AlEt3 adsorbed on bare AlN(10-10) (coverage 1.08 per nm², reacted: split into AlC4H10 (on Al and N) and C2H5 (on Al), 1 Al-C bond opened) was studied in rev-vdW-DF2//r2SCAN+rVV10 (remark: not checked against measurements; counts from the monomer, though the vapour can be largely dimers; other products may be lower), where its reaction energy for chemisorption from the gas, with reaction at the surface (negative = exothermic) equals -3.60 eV.
Nb_6 on clean Si(100)-p(2×2) with buckled dimers (adsorbed without reacting with the surface) was studied in PBEsol (remark: the same calculation in r2SCAN+rVV10 missed its lab check; an atom lies within the surface; rests on an intact structure that is metastable against reacting with the surface; the flat form isn't level), where its energy difference between heaped or upright and flat-lying structures (former minus latter) equals 0.26 eV.
Migration of the F interstitial in hexagonal VSi2 (space group P6222) (fastest direction: [001], at 1 bar HF and 1 bar H2, dilute limit, compound formation neglected) was studied in r2SCAN + harmonic transition-state theory (remark: not checked against measurements; reaching this path from the most stable site may cost more), where its common logarithm of the permeability coefficient in atoms per metre per second at 100 °C equals -46.0, its common logarithm of the permeability coefficient in atoms per metre per second at 400 °C equals -17.5 and its common logarithm of the permeability coefficient in atoms per metre per second at 800 °C equals -4.3.
Interstitial Ir in zinc-blende GaAs (space group F-43m) (in its lowest form at each charge) was studied in HSE06, where its formation energy relative to the unstrained crystal at -1.5% hydrostatic volume strain, defect charge 0 equals 124 meV, its formation energy relative to the unstrained crystal at +1.5% hydrostatic volume strain, defect charge 0 equals -120 meV, its formation energy relative to the unstrained crystal at -2% biaxial strain in the (001) plane, most stable orientation, defect charge 0 equals 97 meV, its formation energy relative to the unstrained crystal at +2% biaxial strain in the (001) plane, most stable orientation, defect charge 0 equals -250 meV, its formation enthalpy change of the defect in charge state 0 with uniaxial loading along [110] to -1% strain, preferred orientation equals 16 meV and its formation enthalpy change of the defect in charge state 0 with uniaxial loading along [110] to +1% strain, preferred orientation equals -74 meV.
the gas-phase dissociative ionization e⁻ + Ru(acac)2(cod) → Ru(acac)2⁺ + cod + 2 e⁻ (acac: acetylacetonato, cod: 1,5-cyclooctadiene) was studied in r2SCAN-D4//ωB97X-D3(BJ) (remark: not checked against measurements; an electronic state is unsure), where its thermochemical threshold at 0 K equals 8.57 eV.
An O atom (bonded to 2 In and 2 Zn; 3.86 Å from the defect) at interstitial H (charge +1; as a hydroxyl; nearest metals Zn at 2.4 Å, Ga at 2.5 Å, In at 2.7 Å, In at 2.7 Å and In at 3.0 Å) in amorphous indium gallium zinc oxide with an atomic ratio of In:Ga:Zn = 5:1:6 was studied in HSE06 on r2SCAN geometries (remark: such values missed their lab check; a learned potential made the glass; includes a lasting rearrangement of the glass), where its ¹⁷O quadrupolar coupling constant C_Q equals 2.45 MHz.
Within HSE06 (relaxed in HSE06), interstitial N2 in an amorphous In–Ga–Zn oxide with atomic ratio In:Ga:Zn = 3:1:2 (remark: a learned potential made the glass; not checked against measurements; a lower hop is often missed; one hop doesn't show how mobile it is) is found to have a standard deviation σ over sites neighbouring voids of the smallest energy barrier for N2 to reach another site in one jump in the 0 charge state of 0.86 eV.
Within DD-PBE0 on HSE06 geometries, Al on Hf's site next to Lu on Hf's site in monoclinic HfO2 (space group P21/c) (charge -1, spin 1/2, about C1 symmetry, nucleus: Hf with 7 O at 2.03 to 2.28 Å, 3.72 Å from the atom with the most spin) (remark: this charge is never the stable one; the isotropic part lacks core polarization) is found to have a Hf-177 isotropic HFCC of -3.73 MHz and a dipolar ¹⁷⁷Hf hyperfine coupling constant T (A∥ = a_iso + 2T) of 1.05 MHz.
Within rev-vdW-DF2, AlH(CH3)2(ads) on Al3Ti(110) with Al termination and a precoverage of 17.1 Al/nm² (cell cross-section 1.4 nm^2) (remark: this method missed its lab check on clean surfaces; an adsorbed state may be short-lived) is found to have an adsorption energy difference from the bare surface (positive if weaker) of 0.30 eV.
An O atom (bonded to 4 In; 2.77 Å from the defect) at interstitial H (charge -1; as H on metal; nearest metals In at 1.8 Å, Zn at 2.2 Å, Zn at 2.5 Å, In at 2.7 Å and In at 3.0 Å) in In-Zn-O in the amorphous phase (In:Zn at. ratio 2:1) was studied in r²SCAN (remark: not checked against measurements; a learned potential made the glass; usually not the lowest form at this charge; includes a lasting rearrangement of the glass; without the cell's charged background, about 0.2 eV higher per unit of positive charge; with the core hole its sign may differ), where its initial-state O 1s core-level shift (CLS) from the mean O binding energy in the defect-free film equals -0.17 eV and its initial-state ΔBE(O 1s) vs. the same atom without the defect equals 0.05 eV.
Within ωB97X-D3(BJ), the gas-phase abstraction Sb(N(CH3)2)3 + H → Sb(CH3NCH2)(N(CH3)2)2 + H2 is found to have a Hirshfeld atomic charge of antimony in product 1 of 0.47 e, an interatomic distance for the second product's new H-H bond of 0.76 Å and a Mayer bond order (MBO) of the H–H bond formed in the second product of 1.00.
The removal of one surface atom as H2O(g) on reconstructed hydroxylated hexagonal La2O3(0001) with OH groups after adsorption of 5.0 HCl/nm² (1.20 nm^2 surface supercell) was studied in HSE06//r2SCAN+rVV10 (remark: not checked against measurements; a rebuilt layer, which a real surface needn't reach; an upper bound), where its lowest removal energy found among the sites, with any ligands supplied by the surface equals 1.53 eV.
gaseous LuBr3 (name: lutetium tribromide) was studied in G0W0@ωB97X-D3(BJ)//ωB97X-D3(BJ) (remark: not checked against measurements), where its negative of the energy of occupied level 1 relative to vacuum, counted from the highest, degenerate levels grouped equals 10.7 eV, its negative of the energy of occupied level 2 relative to vacuum, counted from the highest, degenerate levels grouped equals 11.2 eV, its negative of the energy of occupied level 3 relative to vacuum, counted from the highest, degenerate levels grouped equals 11.8 eV, its negative of the energy of occupied level 4 relative to vacuum, counted from the highest, degenerate levels grouped equals 12.7 eV, its negative of the energy of occupied level 5 relative to vacuum, counted from the highest, degenerate levels grouped equals 17.7 eV and its negative of the energy of occupied level 6 relative to vacuum, counted from the highest, degenerate levels grouped equals 23.4 eV.
Within rev-vdW-DF2, Br transfer from Al(N(CH3)2)Br* to the Al-terminated D023-ZrAl3(110) surface, forming Al(N(CH3)2)* + Br* (remark: this method missed its lab check) is found to have an activation energy from the adsorbed reactant of 0.52 eV.
Within r2SCAN ΔSCF on r2SCAN+rVV10 geometries, a Cl atom (in Cl3Hf; bonded to Hf; one of 3 alike) of reacted HfCl4 (split into Cl3Hf (on F) and Cl (on Al)) on fluorinated α-Al2O3(1-102) surface with terminal and bridging F densities of 8.2 and 8.2 per nm² (surface coverage 0.82 nm⁻²) (remark: not checked against measurements; the surface is metastable, as it has a lower form; other products may be lower) is found to have an E_B(Cl 2p3/2) − E_B(Cl 2p3/2, Cl bonded to Hf in HfCl4 gas) of 1.35 eV, a ΔBE_initial(Cl 2p3/2) vs. Cl bonded to Hf in HfCl4(g) of 2.04 eV and a final-state relaxation contribution to the Cl 2p3/2 chemical shift from chlorine bonded to hafnium in the free HfCl4 molecule of -0.69 eV.
Within PBE0-D3(BJ)/SMD//B3LYP-D4, Ge-O bond scission by aqueous HF2⁻ in GeF3-OSi(OH)3 (a model cluster for Ge silicate) (associative attack at 1 molar etchant, with 3 more water molecules included explicitly) (remark: this method missed its lab check) is found to have an overall free-energy barrier ΔG‡ (25 °C, largest climb from the reactants or any earlier minimum) of 33.5 kJ mol⁻¹ and a log₁₀(k_TST/s⁻¹) per bond (25 °C, [etchant] = 1 M) of 6.9.
CH3CH2CH2(ads) → CH3CH2CH(ads) + H(ads) on the Ir(100) surface was studied in rev-vdW-DF2 (remark: not checked against measurements), where its reaction energy relative to isolated adsorbed species, without coadsorbate interactions equals -0.50 eV.
A Pt interstitial defect in InN (Pt chemical potential of -1.88 eV relative to its elemental reference) was studied in r2SCAN with HSE06 band edges (remark: an unsure finite-size correction; a lower state may be missing; not checked against measurements), where its charge-state +2 formation energy (E_F at the VB maximum) equals 4.30 eV, its charge-state +1 formation energy (E_F at the VB maximum) equals 4.67 eV and its defect formation energy E^f for a mid-gap Fermi level equals 4.97 eV.
An In atom (bonded to 6 O; 2.76 Å from the defect) at interstitial H (charge -1; as a hydroxyl; nearest metals In at 2.4 Å, In at 2.7 Å, In at 2.8 Å, In at 2.8 Å and Zn at 3.2 Å) in In-Zn-O in the amorphous phase (In:Zn at. ratio 5:1) was studied in r²SCAN (remark: such values missed their lab check, which had only other elements; a learned potential made the glass; it may ionize in a larger cell; metals trap two of the electrons, and in HSE06 such forms are almost never as stable as charge +1; includes a lasting rearrangement of the glass), where its ¹¹⁵In NMR quadrupolar coupling parameter C_Q equals 282 MHz and its η_Q equals 0.78.
Within r2SCAN with semicore states, an O atom (bonded to 3 Ga at 1.82 to 2.09 Å) (the lower in coupling of 2 such) in amorphous Ga2O3 (defect-free, melt-quenched sample 6) (remark: such values missed their lab check; a learned potential made the glass) is found to have a ¹⁷O quadrupolar coupling constant C_Q of 4.41 MHz.
Within HISS, a Ga dangling bond (backed by three N) with added H near the interface of Si3N4 on the polar faces of Al0.25Ga0.75N (0.6 Å into the Al0.25Ga0.75N from interface 1, the metal face, (0001), of Al0.25Ga0.75N against Si3N4) (remark: one site in one model; a lower structure may be missing; a form with H as a separate proton is probably lower; not checked against measurements) is found to have an energy required to remove the H atom to a free neutral atom at fixed defect charge 0 of 3.57 eV and a H BE w.r.t. isolated atom (Fermi level at Al0.25Ga0.75N VB maximum, positive = bound) of 0.20 eV.
Ge–Si oxidation by HO2⁻(aq) in SiGe modeled as the Ge(SiH3)(OH)F-SiH3 cluster (multistep oxidation in 1 M etchant with 3 extra explicit solvent waters) was studied in PBE0-D3(BJ)/SMD//B3LYP-D4 (remark: this method missed its lab check; no saddle was found, so a constrained structure stands in for it), where its Gibbs free energy change at 25 °C from the separated reactants to transition state 1 (Si-O bond-forming step) equals 19.0 kJ mol⁻¹ and its ΔG of TS2 vs. separated reactants (Ge–Si cleavage, 25 °C) equals 5.0 kJ mol⁻¹.
the aqueous oxidation of the Si-Ge bond of Si(GeH3)(OH)F-GeH3 (a cluster model of SiGe) by peracetic acid (3 further explicit waters, etchant at 1 mol/L, an alternative to the lowest path found, multistep oxidation) was studied in r2SCAN-D4/SMD//B3LYP-D4 (remark: this method missed its lab check; ωB97M-V's barriers for Ge and SiGe are far above those from measured etch rates), where its overall free-energy barrier ΔG‡ (25 °C, largest climb from the reactants or any earlier minimum) equals 35.2 kJ mol⁻¹.
the As_Ga centre near the interface of HfO2-capped GaAs(110) (d = 1.1 Å from interface 2 on the GaAs side, lower GaAs (110) face contacting HfO2, 3×As + 1×O coordination) was studied in HISS (remark: one site in one model; a metastable level in HSE06; the same calculation in HSE06 missed its lab check), where its +2/+1 trap level above the GaAs valence band edge equals 0.39 eV.
One impact of a neutral 5 eV O atom on rearranged amorphous Si3N4 with NH2 and NH groups (incidence along the surface normal, impact parameter 1.12 Å with respect to N at 4.2 Å depth and 0.41 Å with respect to Si at 5.2 Å depth, surface temperature 0 K, depth counted downward from the top host atom) was studied in r2SCAN molecular dynamics (remark: one trajectory, not a mean; a learned potential made the glass), where its distance from the projectile to the nearest atom at 266.9 fs equals 1.47 Å.
Within r2SCAN+rVV10//rev-vdW-DF2, an adlayer of atomic Cu on Al/Cu-terminated η2-CuAl(001) (axes b < c < a) (cell cross-section 1.23 nm^2) (remark: not checked against measurements) is found to have an E_form per adsorbate (mean, 0.8 nm⁻², μ_Cu = bulk Cu) of 0.84 eV, an E_form per adsorbate (mean, 8.1 nm⁻², μ_Cu = bulk Cu) of 0.09 eV, an E_form per adsorbate (mean, 20.3 nm⁻², μ_Cu = bulk Cu) of 0.15 eV and an E_form per adsorbate (mean, 23.5 nm⁻², μ_Cu = bulk Cu) of 0.15 eV.
A Na atom occupying an In lattice site in monoclinic InAl7N8 (space group Cm) (alloy with ordered site occupancies) was studied in DD-RSH-CAM (remark: a further charge may be stable), where its highest stable charge state equals 4 e and its lowest thermodynamically stable charge state equals -2 e.
Within HSE06, the Cd–Cd complex (Cd_In–Cd_In) in InP (charge -1, spin 1/2, about C2v symmetry, nucleus: P with 3 In at 2.54 to 2.55 Å and 1 Cd at 2.58 Å, 4.14 Å from the atom with the most spin, mean of 2 alike) (remark: probably depends on the cell's size; the isotropic part lacks core polarization) is found to have an isotropic hfcc a(³¹P) of 53.1 MHz and a ³¹P anisotropic hyperfine coupling constant b (A∥ = a + 2b) of 38.4 MHz.
the elementary step Ni(CO)4* → Ni(CO)3* + CO* over the Ni/Si termination of NiSi(111) after deposition of 7.8 Ni atoms per nm² (cell cross-section 1.16 nm^2) was studied in optB88-vdW//rev-vdW-DF2 (remark: the same calculation in rev-vdW-DF2 missed its lab check on clean surfaces' barriers; an adsorbed state may be short-lived; it may split as it lands; the saddle is mainly another motion than the bond's breaking), where its activation energy from the adsorbed reactant equals 0.04 eV.
the ML MoS2/ML Ga2S3 vdW heterostructure (Ga2S3 in the polar α-In2Se3 phase) (MoS2 (2×2) rotated 30° on the six-coordinate face of the polar monolayer (√3×√3), the latter strained to match and polarized away from the interface) was studied in rev-vdW-DF2 (remark: not checked against measurements; this method probably binds layers somewhat too strongly), where its interlayer binding energy per unit area equals 16.00 meV/Å².
Reacted Si2H6 (split into 2 × SiH3 (on Cu)) on adsorbate-free Cu (100) facet (surface coverage 0.99 nm⁻²) was studied in r2SCAN on r2SCAN+rVV10 geometries (remark: other products may be lower), where its adsorbate-modified work function equals 4.46 eV.
the elementary step Si2Cl6* → SiCl2SiCl3* + Cl* on the Si termination of NbSi2(10-12) at 13.7 nm⁻² F precoverage (cell cross-section 1.53 nm^2) was studied in harmonic transition-state theory on RPBE//rev-vdW-DF2 (remark: the surface itself rearranges; may include a further rebuilding of the surface; may be too fast, as any rise to the separated fragments isn't counted; the reactant is unbound in this method, so this means little), where its log10(k_f/s⁻¹) at 200 °C equals -15.9, its log10(k_f/s⁻¹) at 300 °C equals -11.0 and its log10(k_f/s⁻¹) at 400 °C equals -7.6.